Task: estimate the rev-vdW-DF2 result for V$_4$InC$_2$As (11$\bar{2}$0) (space group P$\bar{6}$m2, hexagonal) (7.6 Å film) (remark: doubtful: it includes the strain energy of another functional's geometry).
Answer: surface energy 2.51 J/m2